First-principles data

Zr5Ti3Se8 (Cm); PBEsol (remark: doubtful: the cell and its end members may not have kept one structure); enthalpy of mixing ΔH_mix from the Pnma end members TiSe and ZrSe 43.58 meV atom⁻¹